First-principles data

r²SCAN run on a-InGaZnO4 cooled at a rate of 270 × 10¹² K/s, O atom (bonded to 3 In; 2.92 Å from the defect) at an O vacancy (charge +2; the missing O was bonded to 3 In; nearest metals In at 2.3 Å, In at 2.5 Å, In at 2.7 Å, In at 3.2 Å and Ga at 3.5 Å) (remark: not checked against measurements; a learned potential made the glass; without the cell's charged background, about 0.2 eV higher per unit of positive charge; with the core hole its sign may differ) finished: initial-state O 1s core-level binding energy shift relative to the O average in the defect-free film = -0.26 eV, initial-state oxygen 1s core-electron binding energy minus that of the same atom without the defect = -0.06 eV